Simulation summary

Compound  Symmetry  System  Method  Result
Ir2Si  Fm-3m  -  DFT-r2SCAN  mean distance to the closest neighbouring atom 2.433 Å; unit cell dimension a 5.620 Å; average of the 10 shortest interatomic distances from the Ir site 2.659 Å
Ba2Ir3O8  C2/m  +2.4% biaxial strain in the (001) plane, other dimensions held  DFT-r2SCAN  mean distance to the closest neighbouring atom 2.116 Å; minimum distance from Ir to its nearest neighbors 2.008 Å; longest Ir–X distance (X = first-shell neighbor) 2.123 Å
Mo2IrAg2Pt3  Pmm2  -3% uniaxial strain along [001], other dimensions held  DFT-r2SCAN  mean distance to the closest neighbouring atom 2.749 Å; minimum distance from Pt to its nearest neighbors 2.753 Å; longest Pt–X distance (X = first-shell neighbor) 2.802 Å
Mg4ZnS5  R3m  on the lattice of Mg4ZnSe5  DFT-PBEsol  mean distance to the closest neighbouring atom 2.521 Å; average of the 4 shortest interatomic distances from the S site 2.545 Å
CoNi3  I4/mmm, no. 139  with the lattice vectors of PtNi3  DFT-r2SCAN  mean distance to the closest neighbouring atom 2.547 Å; average of the 12 shortest interatomic distances from the Co site 2.561 Å
SnGe2S4Te2  Cm  on the lattice of Ti2SnS4Te2  r²SCAN+rVV10  mean distance to the closest neighbouring atom 2.522 Å; first-shell ⟨d⟩ at the Ge site 2.559 Å
Zn6S3Se2Te  R3m  +3% shear strain between [0001] and [1-100]  DFT-HSE06  mean distance to the closest neighbouring atom 2.399 Å; minimum distance from Zn to its nearest neighbors 2.333 Å; longest Zn–X distance (X = first-shell neighbor) 2.656 Å
Cs2GaInI6  P4/mmm, no. 123  with the lattice vectors of Cs2LuInI6  DFT-r2SCAN  mean distance to the closest neighbouring atom 3.297 Å; average of the 6 shortest interatomic distances from the Ga site 3.186 Å
Au3Cu2  R-3m, no. 166  with the lattice vectors of Pd3Cu2  DFT-r2SCAN  mean distance to the closest neighbouring atom 2.534 Å; average of the 12 shortest interatomic distances from the Au site 2.746 Å
Pt4Ag2InGa  P4/mmm, no. 123  +2% (001) biaxial strain, out-of-plane dimension fixed  DFT-r2SCAN  mean distance to the closest neighbouring atom 2.774 Å; minimum distance from Ag to its nearest neighbors 2.913 Å; longest Ag–X distance (X = first-shell neighbor) 3.003 Å
FeRh2Al3  P4/mmm, no. 123  shear strain of +1.8% between the [100] and [001] directions  DFT-r2SCAN  mean distance to the closest neighbouring atom 2.497 Å; minimum distance from Fe to its nearest neighbors 2.451 Å; longest Fe–X distance (X = first-shell neighbor) 2.477 Å
Al8C2S7O  Cm  +1.5% biaxial strain in the (010) plane, other dimensions held  DFT-HSE06  mean distance to the closest neighbouring atom 2.068 Å; minimum distance from S to its nearest neighbors 2.239 Å; longest S–X distance (X = first-shell neighbor) 2.410 Å
Zr3PdSi3  C2/m, no. 12  +4.5% (001) biaxial strain, out-of-plane dimension fixed  DFT-r2SCAN  mean distance to the closest neighbouring atom 2.616 Å; minimum distance from Pd to its nearest neighbors 2.469 Å; longest Pd–X distance (X = first-shell neighbor) 2.555 Å
SrN6  P21/m, no. 11  with the lattice vectors of BaN6  DFT-PBEsol  mean distance to the closest neighbouring atom 1.415 Å; average of the 9 shortest interatomic distances from the Sr site 2.870 Å
Zn2SnSiO6  R3, no. 146  with the lattice vectors of Zn2SnGeO6  DFT-r2SCAN  mean distance to the closest neighbouring atom 1.898 Å; average of the 6 shortest interatomic distances from the Si site 1.842 Å
Ni3Cu3Ga2  Pmmm, no. 47  +3% (010) biaxial strain, out-of-plane dimension fixed  DFT-r2SCAN  mean distance to the closest neighbouring atom 2.544 Å; minimum distance from Cu to its nearest neighbors 2.549 Å; longest Cu–X distance (X = first-shell neighbor) 2.618 Å